Calculated properties

According to DFT (r2SCAN), tetragonal Pd5AuBi2 intermetallic (space group I4/mmm, tetragonal) has a length of lattice vector a of 5.928 Å, a length of lattice vector c of 8.141 Å, a theoretical density of 13.31 g/cc, an avg. NN distance rNN of 2.922 Å and an average distance between Bi and its 12 nearest neighbours of 2.936 Å. At the DFT (r2SCAN) level, Sc substituting for Y in beta-Y2Si2O7 (space group C2/m) (1 in 6) shows a substitution energy of 0.4 eV. At the hybrid DFT (HSE06) level, an arsenic-for-selenium substitution (As_Se) in chalcopyrite CuGaSe2 (space group I-42d, tetragonal) (1 of 16 replaced) (remark: doubtful: it includes the strain energy of another functional's geometry) shows a substitution energy of 1.7 eV. At the DFT (PBEsol) level, CaRhBi (space group Pnma) (remark: without LO-TO splitting) shows a highest phonon wavenumber at q = 0 (without LO–TO splitting) of 193 cm⁻¹. According to MACE-MPA-0 (machine-learned potential), the (11-20) face of hexagonal ZrNbW2N4 (zirconium niobium tungsten nitride) (space group P-6m2, hexagonal) (5.9 Å thin film) has a surface energy σ of 1.4 J/m^2. At the hybrid DFT (HSE06) level, the (110) face of tetragonal Y5Bi4Se (yttrium bismuth selenide) (space group I4/m, tetragonal) (20.6 Å thin film) shows an electronic density of states near the Fermi level (within about 0.2 eV) of 0.247 states/eV per atom. According to mBEEF, a neutral vacancy on the lithium sublattice (V_Li) in rhombohedral LiTi3O6 (lithium titanium oxide) (space group R3, rhombohedral) (calculated in a cell of 40 atoms) has an electronic density of states near the Fermi level (within about 0.4 eV) of 0.332 states/eV per atom, a spin polarization P close to the Fermi level of 41.55 %, a net spin magnetization integrated over the cell of 3 Bohr magnetons and a maximum local spin moment of 0.366 Bohr magnetons. According to DFT (PBEsol), a neutral vacancy on the hafnium sublattice (V_Hf) in tetragonal HfPd5Zn intermetallic (space group P4/mmm, tetragonal) (calculated in a cell of 28 atoms) has an electronic density of states near the Fermi level (within about 0.4 eV) of 0.781 states/eV per atom. According to hybrid DFT (HSE06), tetragonal NaLiBeGeSe4 (space group I-4, tetragonal) (remark: doubtful: the cell and its end members may not have kept one structure) has an E_mix (ref. Na2BeGeSe4 and Li2BeGeSe4, both I-4) of 11.90 meV/atom. According to PBE0-1/3, a neutral indium self-interstitial (In_i) in rhombohedral CaIn2PbCl6 (calcium indium lead chloride) (space group R3, rhombohedral) (calculated in a cell of 30 atoms) (remark: doubtful: the run may have ended in a false, metastable or unconverged electronic or spin state) has a theoretical max. energy gap near EF of 0.995 eV, a theoretical ε(lowest unoccupied) − ε(highest occupied) of 0.000 eV, a net spin magnetization integrated over the cell of 0.500 Bohr magnetons and a maximum local spin moment of 0.092 Bohr magnetons. At the hybrid DFT (HSE06) level, the (100) face of tetragonal SrPdZnSn2 intermetallic (space group P4/nmm, tetragonal) (9.1 Å thin film) shows a theoretical Eg of 0.0 eV. According to MACE-MPA-0+D3(BJ) (machine-learned potential), the (10-11) surface of YScO3 (space group R-3) (13.6 Å film) has a surface energy σ of 2.0 J/m^2. At the PBEsol+SOC level, La3Mn2N5 (space group Immm) (remark: not the ground state) shows a theoretical Eg of 0.0 eV. According to PET-OMat-S+D3(BJ) (machine-learned potential), the (11-20) face of rhombohedral PdZnF6 (palladium zinc fluoride) (space group R-3, rhombohedral) (10.0 Å thin film) has a surface energy σ of 0.8 J/m^2. At the hybrid DFT (HSE06) level, a sheet of CaI2 shows an electron affinity (EA) of 2.4 eV. According to rMS-RPBEl, an antimony-for-aluminum substitution (Sb_Al) (site 1 of 2) in D022 NbAl3 (space group I4/mmm, tetragonal) (1 of 27 replaced) (remark: doubtful: it includes the strain energy of another functional's geometry) has a substitution energy of 1.9 eV. According to HSE06+D3(BJ), a bromine-for-sulfur substitution (Br_S) (site 3 of 5) in trigonal Zr2Sn3S5Se5 (space group P3m1, trigonal) (1 of 15 replaced) (remark: doubtful) has a theoretical max. energy gap near EF of 0.791 eV, a net spin magnetization integrated over the cell of 0.500 Bohr magnetons and a maximum local spin moment of 0.099 Bohr magnetons. At the DFT (r2SCAN) level, the (100) surface of HfO2 (space group C2/m) (7.7 Å film) shows a surface energy σ of 1.2 J/m^2. According to hybrid DFT (HSE06), the (100) surface of CsNaHgTe2 (space group I-4m2) (4.8 Å film) has an avg. NN distance rNN of 3.010 Å, an extent of the slab's atomic coordinates along the surface normal of 6.742 Å and a minimum distance between any two atoms of 2.746 Å. According to rSCAN, tetragonal ordered SnSe0.5Te0.5 (space group I4_1/amd, tetragonal) has an average volume per atom of 30 Å³/atom. At the HSEsol level, Sb substituting for S in UPS (space group P4/nmm) (25% Sb) shows a net spin magnetization integrated over the cell of 8.202 Bohr magnetons and a maximum local spin moment of 2.081 Bohr magnetons. At the DFT (r2SCAN) level, Cu substituting for Si in Mn3Si (space group Fm-3m) (1 in 8) (remark: doubtful: the cells may be in different spin or electronic states, so their differences needn't come from the stated change) shows an electronic density of states near the Fermi level (within about 0.4 eV) of 0.654 states/eV per atom, a spin polarization P close to the Fermi level of -22.70 %, a net spin magnetization integrated over the cell of 70.42 Bohr magnetons and a maximum local spin moment of 3.317 Bohr magnetons. According to hybrid DFT (HSE06), a copper-for-nickel substitution (Cu_Ni) (4-fold site) in orthorhombic Sr2PtNi3Ge4 (strontium platinum nickel germanide) (space group C222, orthorhombic) (1 of 9 replaced) has a substitution energy of 0.3 eV. At the DFT (LDA) level, the (100) face of tetragonal WZnAl2 intermetallic (space group I-4m2, tetragonal) (3.7 Å thin film) shows an electronic density of states near the Fermi level (within about 0.2 eV) of 0.741 states/eV per atom.